DFT results

linear response in r2SCAN run on cubic Laves phase Al2Ca finished: λ = 0.34
linear response in r2SCAN run on Al4ZnNi in I41/amd finished: λ = 0.32